When Sn2GeSiO8 in C2 is calculated with SevenNet-0 (machine-learned potential) (remark: doubtful: the cell and its end members may not have kept one structure), the mixing energy relative to Ge3SiO8 and Sn3SiO8 in the C2 structure is -10.44 meV atom⁻¹.